Simulation summary

[PBEsol+DMFT] C6 Cr3 Ti2 W1 (space group C2/m, monoclinic), -1.5% uniaxial strain parallel to [010]: largest persistent d-electron local moment in the paramagnet = 0.958 μB, max. instantaneous d moment = 2.112 μB, m*/m_band = 1.942
[PBEsol+DMFT] SnMoS4 (space group I41md): largest persistent d-electron local moment in the paramagnet = 0.672 μB, max. instantaneous d moment = 1.888 μB, m*/m_band = 1.454
[PBEsol+DMFT] MnPd6In (space group I4mm): largest persistent d-electron local moment in the paramagnet = 4.138 μB, max. instantaneous d moment = 4.215 μB
[PBEsol+DMFT] Fe9 Ge1 (space group C2/m, monoclinic): largest persistent d-electron local moment in the paramagnet = 2.158 μB, max. instantaneous d moment = 2.506 μB
[PBEsol+DMFT] MnRhNiIn (space group Pmmm): largest persistent d-electron local moment in the paramagnet = 3.827 μB, max. instantaneous d moment = 3.935 μB
[PBEsol+DMFT] Co3AgRu3 (space group I4mm): largest persistent d-electron local moment in the paramagnet = 1.002 μB, max. instantaneous d moment = 1.671 μB, m*/m_band = 2.109
[PBEsol+DMFT] K2BaMnV2O8 (space group P-3m1), -2% biaxial strain in the (11-20) plane: largest persistent d-electron local moment in the paramagnet = 4.752 μB, max. instantaneous d moment = 4.779 μB
[PBEsol+DMFT] BaMn3O4 (space group Cmmm), on the lattice of BaCu3O4: largest persistent d-electron local moment in the paramagnet = 4.716 μB, max. instantaneous d moment = 4.746 μB